We ran rev-vdW-DF2 on Ru(PF3) adsorbed on Ru(0001) precovered with 5.9 CO per nm² (1.02 nm² cell) (remark: this method missed its lab check on clean surfaces; a bond is so stretched that an adsorbate may be little more than its pieces; a ligand is bound by another atom than usual) and found that its ΔE_ads relative to the clean surface (positive = weaker adsorption) is 0.35 eV.